Relaxed structures from a DFT study of Ce on Zn's site in MgZnO2 (Pmc21)

They can include metastable forms and reference structures, such as a clean host or a free molecule. Learned potentials proposed many of the starting structures, and made any amorphous part.

A periodic cell (CeMg16O32Zn15, charge +2), relaxed in r2SCAN:
64
Lattice="-6.5291 5.614 5.1527 -6.5291 5.614 -5.1527 -6.5291 -5.614 5.1527" pbc="T T T"
Mg -6.597 4.558 -2.599
O -8.216 3.733 -1.962
O -4.899 3.823 -2.001
O -9.822 6.521 -1.965
Mg -9.778 0.928 -0.128
Zn -11.428 3.783 -0.071
Mg -6.543 0.988 0.025
Mg -3.253 0.988 0.025
Zn -8.197 3.727 0.014
Zn -4.899 3.733 -0.012
Mg -13.033 6.586 -0.001
Mg -9.823 6.586 -0.003
Zn -11.427 9.358 0.025
O -11.428 1.839 0.562
O -8.219 1.841 0.601
O -4.898 1.861 0.595
O -6.548 4.621 0.628
O -13.032 4.7 0.605
O -9.823 4.701 0.606
O -11.427 7.489 0.624
O -13.064 10.335 0.592
Mg -9.73 -1.054 2.555
Mg -6.528 -0.949 2.58
Mg -3.269 -0.948 2.58
Zn -14.786 1.871 2.564
Zn -8.069 1.872 2.564
Zn -4.899 1.871 2.57
Mg -16.326 4.588 2.585
Mg -6.529 4.588 2.585
Mg -13.115 4.805 2.564
Mg -9.74 4.805 2.565
Zn -14.697 7.504 2.57
Zn -11.428 7.524 2.602
Ce -11.426 1.887 2.754
O -4.898 -1.906 3.103
O -16.35 6.506 3.051
O -8.11 -1.881 3.19
O -6.504 0.907 3.189
O -14.64 3.74 3.156
O -8.214 3.739 3.156
O -4.898 3.73 3.198
O -11.428 3.963 3.191
O -13.073 6.618 3.216
O -9.781 6.618 3.216
O -13.189 0.822 3.259
O -9.666 0.824 3.258
Mg -6.548 -4.687 5.025
Zn -14.69 3.748 5.148
Zn -8.166 3.748 5.148
Zn -8.13 -1.887 5.167
Mg -13.154 0.87 5.287
Mg -9.702 0.871 5.287
Zn -11.428 3.858 5.251
O -11.428 1.852 5.454
O -14.73 1.878 5.745
O -8.126 1.878 5.745
O -16.32 4.721 5.745
O -8.106 -3.773 5.753
O -9.779 -0.992 5.781
O -13.081 4.719 5.765
O -9.774 4.72 5.766
Zn -11.428 1.86 7.614
Zn -14.688 1.889 7.722
O -13.034 0.892 8.204

A periodic cell (CeMg16O32Zn15), relaxed in r2SCAN:
64
Lattice="-6.5291 5.614 5.1527 -6.5291 5.614 -5.1527 -6.5291 -5.614 5.1527" pbc="T T T"
Mg -6.592 4.572 -2.574
Mg -9.802 4.669 -2.564
O -8.219 3.723 -1.963
O -4.909 3.766 -1.997
O -9.829 6.529 -1.966
Mg -9.778 0.912 -0.12
Zn -11.439 3.783 -0.066
Mg -6.545 0.974 0.019
Mg -3.269 0.974 0.02
Zn -8.204 3.721 0.019
Zn -4.907 3.739 -0.009
Mg -9.822 6.588 -0.006
Zn -11.435 9.364 0.031
O -11.437 1.834 0.418
O -8.212 1.834 0.588
O -4.907 1.859 0.592
O -6.554 4.621 0.636
O -13.053 4.717 0.603
O -9.821 4.715 0.602
O -11.437 7.483 0.607
O -13.073 10.323 0.609
Mg -9.755 -1.045 2.576
Mg -6.543 -0.943 2.588
Zn -14.756 1.861 2.574
Zn -8.129 1.864 2.571
Zn -4.908 1.866 2.57
Mg -6.533 4.59 2.587
Mg -13.116 4.769 2.57
Mg -9.758 4.77 2.569
Zn -14.706 7.49 2.575
Zn -11.436 7.486 2.588
Ce -11.436 1.888 2.664
O -4.908 -1.879 3.108
O -16.345 6.493 3.073
O -8.126 -1.889 3.189
O -6.522 0.919 3.184
O -14.673 3.744 3.164
O -8.201 3.746 3.166
O -4.907 3.727 3.199
O -11.436 4.001 3.228
O -13.084 6.593 3.21
O -9.789 6.594 3.211
O -13.229 0.786 3.298
O -9.648 0.784 3.294
Mg -6.565 -4.701 5.03
Mg -6.524 0.975 5.144
Zn -8.137 -1.893 5.171
Zn -14.687 3.745 5.153
Zn -8.179 3.745 5.154
Zn -11.432 3.832 5.243
Mg -13.142 0.879 5.279
Mg -9.733 0.879 5.274
O -11.436 1.85 5.568
O -8.131 -3.78 5.742
O -9.788 -0.992 5.787
O -14.733 1.873 5.755
O -8.143 1.872 5.753
O -16.324 4.707 5.761
O -13.088 4.722 5.782
O -9.78 4.723 5.783
Mg -9.811 -1.021 7.738
Zn -14.696 1.877 7.73
Zn -11.434 1.864 7.653
O -13.055 0.878 8.221

A periodic cell (CeMg16O32Zn15, charge +1, atomic moments summing to 0.9 μB), relaxed in r2SCAN:
64
Lattice="-6.5291 5.614 5.1527 -6.5291 5.614 -5.1527 -6.5291 -5.614 5.1527" pbc="T T T"
Mg -6.604 4.579 -2.578
Mg -9.793 4.675 -2.573
O -8.221 3.72 -1.962
O -4.9 3.804 -2.007
O -9.83 6.53 -1.962
Mg -9.773 0.924 -0.137
Zn -11.429 3.779 -0.094
Mg -6.541 0.984 0.02
Mg -3.258 0.986 0.021
Zn -8.197 3.724 0.015
Zn -4.899 3.742 -0.018
Mg -13.036 6.584 -0.003
Mg -9.817 6.583 -0.003
Zn -11.428 9.363 0.03
O -11.429 1.845 0.397
O -8.212 1.842 0.599
O -4.9 1.867 0.59
O -6.546 4.622 0.628
O -13.033 4.701 0.607
O -9.822 4.7 0.609
O -11.426 7.487 0.617
O -13.064 10.331 0.602
Mg -9.724 -1.037 2.575
Mg -6.532 -0.94 2.579
Zn -14.763 1.862 2.579
Zn -8.084 1.86 2.579
Zn -4.896 1.872 2.569
Mg -6.527 4.589 2.58
Mg -13.101 4.788 2.576
Mg -9.754 4.796 2.577
Zn -14.701 7.495 2.568
Zn -11.431 7.512 2.596
Ce -11.431 1.889 2.671
O -4.897 -1.881 3.084
O -16.337 6.495 3.053
O -8.105 -1.892 3.19
O -6.491 0.915 3.19
O -14.656 3.747 3.162
O -8.203 3.746 3.158
O -4.898 3.733 3.199
O -11.424 4.031 3.241
O -13.079 6.615 3.211
O -9.779 6.62 3.212
O -13.253 0.791 3.292
O -9.598 0.79 3.288
Mg -6.556 -4.69 5.017
Zn -8.168 3.748 5.149
Zn -8.13 -1.889 5.167
Zn -14.689 3.748 5.152
Zn -11.426 3.843 5.244
Mg -13.14 0.881 5.268
Mg -9.712 0.88 5.265
O -11.425 1.855 5.555
O -8.126 1.879 5.748
O -8.117 -3.772 5.75
O -9.781 -0.992 5.78
O -14.728 1.878 5.751
O -16.322 4.719 5.755
O -13.087 4.723 5.772
O -9.767 4.725 5.772
Zn -11.428 1.862 7.648
Mg -9.799 -1.024 7.732
Zn -14.684 1.882 7.723
O -13.048 0.88 8.206

A periodic cell (CeMg40O80Zn39, charge +2), relaxed in r2SCAN with forces of up to 0.13 eV/Å left:
160
Lattice="13.0582 0 0 6.5291 5.614 -10.3053 6.5291 11.228 5.1527" pbc="T T T"
Mg 6.468 4.537 -7.744
Mg 9.85 4.539 -7.742
Mg 13.071 4.64 -7.744
Mg 16.306 4.641 -7.744
Zn 11.553 7.497 -7.743
Zn 14.692 7.49 -7.737
Zn 17.828 7.499 -7.744
Mg 13.063 10.286 -7.747
Mg 16.318 10.287 -7.745
Mg 9.859 10.421 -7.73
Mg 19.52 10.424 -7.729
Ce 8.16 7.504 -7.528
O 11.398 9.362 -7.161
O 14.69 9.369 -7.157
O 17.982 9.363 -7.16
O 13.06 12.154 -7.151
O 13.089 6.509 -7.117
O 16.294 6.51 -7.116
O 21.218 9.58 -7.104
O 16.318 12.154 -7.15
O 19.565 12.246 -7.12
O 22.874 12.242 -7.119
O 6.389 6.435 -7.048
O 9.93 6.437 -7.048
Zn 4.87 3.707 -5.154
Zn 11.456 3.705 -5.153
Zn 14.694 3.745 -5.169
Zn 11.456 9.366 -5.153
Zn 14.69 9.366 -5.156
Zn 17.928 9.367 -5.151
Mg 13.068 12.204 -5.175
Mg 16.311 12.204 -5.174
Zn 14.686 14.981 -5.18
Zn 17.946 14.988 -5.175
Zn 21.213 14.994 -5.162
Zn 24.479 14.987 -5.174
Zn 8.161 3.705 -5.144
Mg 13.085 6.557 -5.146
Mg 16.296 6.56 -5.144
Mg 19.571 12.242 -5.149
Mg 22.866 12.238 -5.147
Mg 6.431 6.488 -5.014
Mg 9.89 6.489 -5.014
Zn 8.159 9.483 -5.019
O 8.16 7.469 -4.855
O 13.062 4.689 -4.551
O 16.323 4.692 -4.551
O 11.467 7.49 -4.563
O 14.69 7.489 -4.562
O 17.915 7.491 -4.561
O 9.825 10.341 -4.566
O 13.064 10.331 -4.569
O 16.316 10.33 -4.569
O 19.554 10.346 -4.566
O 11.448 13.116 -4.571
O 14.689 13.115 -4.567
O 17.93 13.118 -4.57
O 21.22 13.109 -4.571
O 19.572 15.937 -4.559
O 22.857 15.937 -4.558
O 6.52 4.627 -4.527
O 9.804 4.627 -4.528
O 13.066 15.948 -4.539
O 16.306 15.95 -4.538
Zn 8.164 1.849 -2.581
Zn 4.901 1.857 -2.607
Zn 11.429 1.857 -2.607
Zn 14.691 1.862 -2.626
Mg 6.521 4.598 -2.56
Mg 9.803 4.598 -2.561
Mg 13.063 4.645 -2.589
Mg 16.318 4.648 -2.589
Zn 8.158 7.465 -2.643
Zn 11.472 7.491 -2.566
Zn 14.687 7.49 -2.575
Zn 17.911 7.493 -2.565
Mg 9.819 10.275 -2.583
Mg 13.072 10.283 -2.593
Mg 16.31 10.282 -2.593
Mg 19.563 10.281 -2.583
Zn 11.419 13.062 -2.587
Zn 14.692 13.098 -2.58
Zn 17.962 13.065 -2.585
Zn 21.224 13.098 -2.581
O 6.534 6.519 -2.079
O 9.787 6.52 -2.082
O 8.16 9.338 -2.102
O 4.874 3.731 -1.981
O 8.162 3.731 -1.979
O 11.449 3.73 -1.979
O 14.691 3.732 -1.99
O 13.069 6.509 -1.972
O 16.311 6.512 -1.974
O 11.442 9.367 -2.01
O 14.691 9.367 -1.995
O 17.941 9.37 -2.012
O 9.787 12.132 -1.992
O 19.597 12.137 -1.992
O 13.066 12.151 -1.982
O 16.316 12.151 -1.982
O 11.378 14.937 -1.982
O 17.998 14.938 -1.98
O 14.688 15.016 -1.988
O 21.218 14.972 -1.995
Mg 3.297 0.929 -0.083
Mg 13.023 0.926 -0.084
Mg 6.53 6.566 -0.067
Mg 9.794 6.564 -0.069
Zn 8.165 9.337 -0.071
Mg 6.531 0.961 -0.013
Mg 9.791 0.961 -0.013
Zn 4.892 3.745 -0.004
Zn 8.165 3.746 0.003
Zn 11.435 3.744 -0.001
Zn 14.69 3.811 -0.045
Mg 13.062 6.583 -0.007
Mg 16.32 6.584 -0.009
Zn 11.438 9.363 -0.018
Zn 14.695 9.363 -0.004
Zn 17.951 9.367 -0.021
Mg 9.79 12.172 -0.025
Mg 13.061 12.169 -0.011
Mg 16.324 12.169 -0.011
Mg 19.596 12.174 -0.025
O 8.163 7.461 0.522
O 17.969 7.471 0.549
O 9.779 10.291 0.545
O 19.608 10.292 0.545
O 1.63 1.85 0.598
O 4.873 1.856 0.6
O 8.161 1.865 0.588
O 11.449 1.854 0.6
O 3.255 4.697 0.621
O 6.52 4.703 0.579
O 9.807 4.703 0.581
O 13.069 4.698 0.623
O 11.413 7.469 0.55
O 14.691 7.476 0.588
O 13.058 10.302 0.596
O 16.329 10.303 0.597
O 11.422 13.061 0.571
O 14.693 13.063 0.584
O 17.963 13.06 0.572
O 21.223 13.089 0.555
Zn 4.931 7.532 2.543
Zn 8.16 7.484 2.522
Zn 11.389 7.533 2.543
Mg 6.544 10.266 2.516
Mg 9.777 10.268 2.516
Zn 14.694 7.541 2.574
Mg 13.051 10.286 2.567
Mg 16.329 10.287 2.567
O 8.161 9.362 3.138
O 11.405 9.4 3.147
O 17.973 9.399 3.147
O 9.784 12.136 3.132
O 19.6 12.134 3.132
O 14.69 9.409 3.162
O 13.05 12.154 3.177
O 16.335 12.155 3.177

A periodic cell (CeMg40O80Zn39, charge +1, atomic moments summing to 0.9 μB), relaxed in r2SCAN:
160
Lattice="13.0582 0 0 6.5291 5.614 -10.3053 6.5291 11.228 5.1527" pbc="T T T"
Mg 6.462 4.56 -7.733
Mg 9.858 4.559 -7.732
Mg 13.07 4.645 -7.736
Mg 16.31 4.647 -7.736
Zn 11.519 7.479 -7.735
Zn 14.693 7.495 -7.737
Zn 17.866 7.484 -7.734
Mg 13.055 10.277 -7.737
Mg 16.323 10.281 -7.736
Mg 9.839 10.413 -7.718
Mg 19.54 10.408 -7.72
Ce 8.16 7.5 -7.622
O 11.398 9.363 -7.156
O 14.69 9.375 -7.151
O 17.978 9.367 -7.152
O 13.097 6.516 -7.124
O 16.288 6.517 -7.122
O 21.22 9.642 -7.059
O 13.059 12.147 -7.139
O 16.319 12.151 -7.138
O 19.56 12.242 -7.112
O 22.88 12.244 -7.111
O 6.329 6.403 -7.022
O 9.996 6.399 -7.02
Zn 4.879 3.717 -5.159
Zn 11.445 3.715 -5.161
Zn 14.694 3.748 -5.166
Mg 13.077 6.566 -5.155
Mg 16.305 6.569 -5.154
Zn 14.688 9.362 -5.153
Mg 13.064 12.196 -5.164
Mg 16.314 12.197 -5.163
Zn 14.683 14.983 -5.171
Zn 17.947 14.982 -5.167
Zn 21.214 14.987 -5.153
Zn 24.479 14.982 -5.167
Zn 8.159 3.723 -5.14
Zn 11.434 9.361 -5.149
Zn 17.94 9.364 -5.147
Zn 8.16 9.451 -5.052
Mg 19.576 12.221 -5.141
Mg 22.861 12.221 -5.14
Mg 6.44 6.498 -5.041
Mg 9.882 6.495 -5.039
O 8.162 7.457 -4.75
O 13.056 4.696 -4.562
O 16.327 4.699 -4.561
O 14.69 7.485 -4.561
O 13.06 10.322 -4.564
O 16.315 10.323 -4.562
O 11.443 13.108 -4.568
O 14.689 13.11 -4.567
O 17.936 13.108 -4.568
O 21.219 13.104 -4.562
O 19.575 15.934 -4.555
O 22.856 15.935 -4.554
O 6.519 4.634 -4.512
O 9.803 4.63 -4.512
O 11.465 7.489 -4.544
O 17.918 7.492 -4.544
O 9.822 10.337 -4.539
O 19.556 10.337 -4.539
O 13.061 15.947 -4.543
O 16.31 15.946 -4.543
Zn 8.158 7.462 -2.652
Zn 4.911 1.867 -2.608
Zn 8.164 1.857 -2.578
Zn 11.416 1.866 -2.611
Zn 14.693 1.869 -2.613
Mg 13.056 4.656 -2.599
Mg 16.326 4.659 -2.598
Zn 11.458 7.489 -2.557
Zn 14.687 7.486 -2.576
Zn 17.924 7.49 -2.558
Mg 9.81 10.266 -2.568
Mg 13.069 10.274 -2.59
Mg 16.312 10.274 -2.589
Mg 19.572 10.267 -2.568
Zn 11.416 13.054 -2.582
Zn 14.692 13.103 -2.578
Zn 17.966 13.055 -2.582
Zn 21.224 13.092 -2.569
Mg 6.524 4.614 -2.549
Mg 9.801 4.613 -2.549
O 8.162 9.331 -2.066
O 4.877 3.738 -1.978
O 8.162 3.735 -1.972
O 11.448 3.736 -1.978
O 14.692 3.754 -2.028
O 6.533 6.521 -2.039
O 9.787 6.522 -2.041
O 13.067 6.515 -1.967
O 16.312 6.518 -1.967
O 11.442 9.366 -1.996
O 14.69 9.363 -1.989
O 17.94 9.368 -1.995
O 9.786 12.126 -1.977
O 13.068 12.143 -1.983
O 16.314 12.143 -1.982
O 19.599 12.128 -1.979
O 11.377 14.923 -1.986
O 18.002 14.923 -1.987
O 14.689 15.011 -1.989
O 21.22 14.971 -1.996
Mg 3.297 0.926 -0.115
Mg 13.023 0.929 -0.114
Zn 14.694 3.792 -0.07
Zn 8.165 9.329 -0.059
Mg 6.53 0.962 -0.005
Mg 9.792 0.962 -0.005
Zn 4.887 3.745 0.004
Zn 8.167 3.749 0.01
Zn 11.443 3.743 0.006
Mg 6.532 6.565 -0.045
Mg 9.794 6.565 -0.046
Mg 13.065 6.578 -0.002
Mg 16.319 6.579 -0.003
Zn 11.44 9.359 -0.009
Zn 14.695 9.359 0.002
Zn 17.949 9.36 -0.008
Mg 9.792 12.173 -0.009
Mg 13.064 12.171 -0.012
Mg 16.321 12.171 -0.011
Mg 19.595 12.174 -0.011
O 1.632 1.848 0.424
O 4.872 1.854 0.591
O 8.161 1.866 0.585
O 11.448 1.853 0.591
O 3.253 4.699 0.622
O 6.521 4.699 0.59
O 9.808 4.701 0.591
O 13.076 4.7 0.62
O 8.163 7.459 0.551
O 11.418 7.468 0.562
O 14.692 7.477 0.598
O 17.967 7.469 0.562
O 9.782 10.287 0.55
O 13.06 10.305 0.603
O 16.327 10.305 0.604
O 19.605 10.288 0.55
O 11.429 13.066 0.568
O 14.692 13.07 0.585
O 17.957 13.065 0.566
O 21.223 13.092 0.557
Zn 8.158 7.477 2.547
Mg 6.542 10.259 2.517
Mg 9.779 10.257 2.517
Zn 4.93 7.525 2.553
Zn 11.393 7.524 2.553
Zn 14.691 7.527 2.589
Mg 13.053 10.285 2.574
Mg 16.327 10.285 2.574
O 8.16 9.361 3.145
O 9.799 12.128 3.097
O 19.585 12.13 3.097
O 11.408 9.395 3.152
O 14.69 9.403 3.168
O 17.972 9.396 3.151
O 13.054 12.153 3.181
O 16.33 12.153 3.181

A periodic cell (CeMg16O32Zn15, charge +2), relaxed in HSE06 with forces of up to 0.10 eV/Å left:
64
Lattice="-6.5291 5.614 5.1527 -6.5291 5.614 -5.1527 -6.5291 -5.614 5.1527" pbc="T T T"
Mg -6.593 4.558 -2.601
O -8.209 3.736 -1.965
O -4.898 3.82 -1.997
O -9.822 6.521 -1.963
Mg -9.77 0.923 -0.114
Zn -11.428 3.797 -0.078
Mg -6.54 0.987 0.021
Mg -3.257 0.987 0.021
Zn -8.19 3.727 0.012
Zn -4.898 3.733 -0.007
Mg -13.031 6.585 0.002
Mg -9.824 6.585 0.001
Zn -11.428 9.351 0.02
O -11.427 1.844 0.577
O -8.213 1.845 0.602
O -4.899 1.863 0.596
O -6.546 4.633 0.623
O -13.036 4.696 0.603
O -9.819 4.696 0.603
O -11.428 7.488 0.627
O -13.063 10.328 0.591
Mg -9.733 -1.056 2.552
Mg -6.529 -0.948 2.579
Mg -3.268 -0.949 2.579
Zn -14.804 1.879 2.561
Zn -8.051 1.879 2.56
Zn -4.899 1.872 2.57
Mg -6.525 4.599 2.583
Mg -13.117 4.793 2.561
Mg -9.738 4.793 2.561
Zn -14.693 7.504 2.571
Zn -11.427 7.522 2.601
Ce -11.427 1.875 2.744
O -4.899 -1.905 3.102
O -16.347 6.515 3.066
O -8.117 -1.879 3.188
O -13.18 0.836 3.245
O -9.675 0.836 3.245
O -6.503 0.908 3.189
O -14.648 3.739 3.158
O -8.207 3.739 3.158
O -4.899 3.732 3.194
O -11.427 3.926 3.188
O -13.071 6.604 3.209
O -9.784 6.604 3.209
Mg -6.556 -4.691 5.039
Zn -14.69 3.744 5.149
Zn -8.165 3.744 5.149
Zn -8.136 -1.887 5.164
Mg -13.15 0.879 5.282
Mg -9.705 0.879 5.282
Zn -11.427 3.86 5.264
O -11.428 1.858 5.46
O -14.726 1.874 5.747
O -8.129 1.874 5.747
O -16.322 4.715 5.744
O -8.113 -3.769 5.755
O -9.78 -0.981 5.776
O -13.08 4.717 5.761
O -9.775 4.717 5.762
Zn -11.428 1.859 7.634
Mg -9.801 -1.015 7.736
Zn -14.691 1.89 7.723
O -13.037 0.901 8.22

A periodic cell (CeMg16O32Zn15, charge +1, net moment 1 μB), relaxed in HSE06 with forces of up to 0.19 eV/Å left:
64
Lattice="-6.5291 5.614 5.1527 -6.5291 5.614 -5.1527 -6.5291 -5.614 5.1527" pbc="T T T"
Mg -6.602 4.577 -2.582
O -8.22 3.726 -1.96
O -4.898 3.812 -2.001
O -9.836 6.529 -1.962
Mg -9.77 0.92 -0.133
Zn -11.428 3.78 -0.09
Mg -6.542 0.985 0.02
Mg -3.255 0.985 0.021
Zn -8.195 3.727 0.017
Zn -4.899 3.738 -0.015
Mg -13.035 6.581 0.001
Mg -9.819 6.581 0.001
Zn -11.427 9.36 0.029
O -11.426 1.843 0.401
O -8.211 1.844 0.603
O -4.899 1.866 0.592
O -6.545 4.624 0.626
O -13.035 4.701 0.611
O -9.821 4.7 0.611
O -11.427 7.488 0.623
O -13.066 10.325 0.597
Mg -9.723 -1.038 2.572
Mg -6.529 -0.941 2.578
Mg -3.267 -0.94 2.578
Zn -14.771 1.852 2.58
Zn -8.084 1.852 2.58
Zn -4.898 1.878 2.569
Mg -16.324 4.592 2.579
Mg -6.532 4.593 2.578
Mg -13.098 4.795 2.58
Mg -9.758 4.796 2.579
Zn -14.701 7.504 2.564
Zn -11.427 7.52 2.601
Ce -11.436 1.884 2.667
O -4.898 -1.885 3.087
O -16.332 6.497 3.056
O -8.105 -1.889 3.192
O -6.49 0.915 3.191
O -14.648 3.739 3.155
O -8.208 3.738 3.155
O -4.899 3.738 3.198
O -11.428 4.022 3.236
O -13.078 6.621 3.21
O -9.776 6.622 3.21
O -13.252 0.792 3.285
O -9.604 0.791 3.286
Mg -6.555 -4.693 5.022
Zn -14.684 3.745 5.146
Zn -8.171 3.746 5.146
Zn -8.131 -1.887 5.17
Zn -11.428 3.842 5.239
Mg -13.138 0.883 5.265
Mg -9.716 0.882 5.267
O -11.427 1.857 5.56
O -14.728 1.877 5.747
O -8.127 1.877 5.747
O -8.115 -3.77 5.755
O -9.782 -0.99 5.779
O -16.317 4.712 5.75
O -13.088 4.725 5.77
O -9.769 4.724 5.77
Zn -11.427 1.858 7.649
Zn -14.683 1.889 7.716
O -13.051 0.884 8.209

A periodic cell (CeMg16O32Zn15), relaxed in HSE06 with forces of up to 0.12 eV/Å left:
64
Lattice="-6.5291 5.614 5.1527 -6.5291 5.614 -5.1527 -6.5291 -5.614 5.1527" pbc="T T T"
Mg -6.577 4.576 -2.579
Mg -9.798 4.671 -2.563
O -8.209 3.731 -1.964
O -4.907 3.751 -1.992
O -9.823 6.536 -1.973
Mg -9.777 0.914 -0.109
Zn -11.435 3.783 -0.063
Mg -6.543 0.97 0.015
Mg -3.27 0.969 0.013
Zn -8.2 3.721 0.018
Zn -4.907 3.73 -0.009
Mg -9.819 6.594 -0.011
Zn -11.436 9.362 0.033
O -11.437 1.838 0.432
O -8.204 1.835 0.587
O -4.906 1.853 0.594
O -6.55 4.626 0.631
O -13.057 4.72 0.592
O -9.815 4.722 0.594
O -11.437 7.481 0.609
O -13.08 10.314 0.601
Mg -9.766 -1.039 2.574
Mg -6.547 -0.942 2.587
Zn -14.743 1.865 2.572
Zn -8.129 1.865 2.572
Zn -4.908 1.87 2.571
Mg -6.529 4.601 2.584
Mg -9.759 4.75 2.565
Mg -13.115 4.752 2.564
Zn -14.704 7.495 2.578
Zn -11.438 7.479 2.59
Ce -11.442 1.879 2.655
O -4.908 -1.87 3.112
O -16.344 6.501 3.08
O -8.134 -1.884 3.189
O -6.521 0.921 3.181
O -14.684 3.749 3.165
O -8.188 3.749 3.166
O -4.907 3.731 3.199
O -11.438 3.975 3.227
O -13.085 6.579 3.203
O -9.79 6.579 3.201
O -13.215 0.792 3.294
O -9.66 0.794 3.291
Mg -6.567 -4.701 5.044
Mg -6.526 0.98 5.143
Zn -8.144 -1.892 5.171
Zn -14.685 3.741 5.151
Zn -8.188 3.742 5.152
Zn -11.436 3.822 5.243
Mg -13.133 0.886 5.277
Mg -9.738 0.886 5.274
O -11.435 1.852 5.597
O -8.14 -3.778 5.74
O -9.794 -0.987 5.785
O -14.729 1.871 5.758
O -8.144 1.872 5.758
O -16.322 4.701 5.754
O -13.087 4.72 5.781
O -9.787 4.721 5.783
Mg -9.814 -1.012 7.737
Zn -14.699 1.881 7.73
Zn -11.436 1.87 7.669
O -13.059 0.887 8.232

A periodic cell (CeMg16O32Zn15, charge +2), relaxed in DD-RSH-CAM with forces of up to 0.19 eV/Å left:
64
Lattice="-6.5291 5.614 5.1527 -6.5291 5.614 -5.1527 -6.5291 -5.614 5.1527" pbc="T T T"
Mg -6.589 4.569 -2.595
O -8.205 3.741 -1.972
O -4.899 3.817 -1.996
O -9.82 6.524 -1.956
Mg -9.763 0.912 -0.104
Zn -11.428 3.806 -0.084
Mg -6.535 0.975 0.011
Mg -3.261 0.975 0.011
Zn -8.188 3.728 0.01
Zn -4.898 3.736 0.001
Mg -13.035 6.576 0.006
Mg -9.82 6.576 0.005
Zn -11.428 9.354 0.014
O -11.428 1.839 0.578
O -8.202 1.841 0.595
O -4.898 1.858 0.592
O -6.548 4.639 0.627
O -13.036 4.692 0.609
O -9.819 4.693 0.609
O -11.428 7.484 0.616
O -13.064 10.324 0.601
Mg -9.737 -1.045 2.558
Mg -6.533 -0.939 2.577
Mg -3.264 -0.939 2.577
Zn -14.805 1.881 2.56
Zn -8.05 1.881 2.56
Zn -4.899 1.869 2.574
Mg -6.525 4.616 2.582
Mg -13.116 4.794 2.561
Mg -9.74 4.794 2.561
Zn -14.697 7.503 2.572
Zn -11.428 7.519 2.596
Ce -11.426 1.873 2.717
O -4.899 -1.891 3.096
O -16.344 6.517 3.088
O -8.121 -1.873 3.181
O -13.16 0.85 3.238
O -9.694 0.85 3.238
O -6.506 0.91 3.196
O -14.652 3.746 3.155
O -8.203 3.746 3.155
O -4.898 3.74 3.183
O -11.428 3.909 3.183
O -13.072 6.602 3.204
O -9.783 6.601 3.204
Mg -6.563 -4.703 5.049
Zn -14.69 3.743 5.149
Zn -8.165 3.743 5.149
Zn -8.138 -1.886 5.162
Mg -13.147 0.876 5.268
Mg -9.708 0.876 5.267
Zn -11.427 3.846 5.269
O -11.428 1.848 5.472
O -8.123 -3.773 5.748
O -14.721 1.867 5.745
O -8.135 1.867 5.745
O -9.779 -0.975 5.78
O -16.321 4.71 5.754
O -13.079 4.715 5.765
O -9.776 4.715 5.765
Mg -9.801 -0.999 7.734
Zn -14.687 1.889 7.725
Zn -11.428 1.856 7.657
O -13.04 0.903 8.241

A periodic cell (CeMg16O32Zn15, charge +1, net moment 1 μB), relaxed in DD-RSH-CAM with forces of up to 0.19 eV/Å left:
64
Lattice="-6.5291 5.614 5.1527 -6.5291 5.614 -5.1527 -6.5291 -5.614 5.1527" pbc="T T T"
Mg -6.604 4.58 -2.577
O -8.219 3.729 -1.967
O -4.898 3.811 -2.004
O -9.838 6.525 -1.957
Mg -9.769 0.919 -0.123
Zn -11.428 3.795 -0.103
Mg -6.54 0.977 0.015
Mg -3.256 0.976 0.016
Zn -8.193 3.729 0.017
Zn -4.899 3.74 -0.009
Mg -13.036 6.577 0.003
Mg -9.818 6.577 0.002
Zn -11.427 9.36 0.024
O -11.426 1.856 0.388
O -8.205 1.842 0.601
O -4.898 1.861 0.586
O -6.545 4.634 0.63
O -13.037 4.703 0.613
O -9.818 4.702 0.612
O -11.427 7.484 0.616
O -13.064 10.327 0.605
Mg -9.721 -1.035 2.576
Mg -6.531 -0.937 2.573
Mg -3.266 -0.936 2.573
Zn -14.776 1.848 2.584
Zn -8.079 1.848 2.584
Zn -4.899 1.875 2.569
Mg -6.531 4.608 2.577
Mg -13.099 4.792 2.578
Mg -9.757 4.791 2.577
Zn -14.699 7.501 2.566
Zn -11.427 7.515 2.599
Ce -11.435 1.878 2.657
O -4.898 -1.874 3.076
O -16.328 6.502 3.073
O -8.106 -1.886 3.186
O -6.489 0.911 3.196
O -14.655 3.742 3.152
O -8.201 3.741 3.153
O -4.899 3.743 3.188
O -11.428 4.014 3.225
O -13.077 6.611 3.209
O -9.776 6.611 3.209
O -13.252 0.786 3.288
O -9.603 0.785 3.291
Mg -6.556 -4.694 5.032
Zn -14.686 3.746 5.147
Zn -8.169 3.747 5.148
Zn -8.133 -1.885 5.17
Zn -11.429 3.841 5.234
Mg -13.14 0.884 5.26
Mg -9.714 0.882 5.262
O -11.426 1.851 5.568
O -14.727 1.872 5.746
O -8.128 1.873 5.746
O -8.121 -3.772 5.754
O -9.781 -0.981 5.783
O -16.32 4.713 5.758
O -13.087 4.725 5.771
O -9.77 4.723 5.771
Mg -9.797 -1.006 7.73
Zn -14.685 1.887 7.718
Zn -11.427 1.857 7.662
O -13.055 0.888 8.227
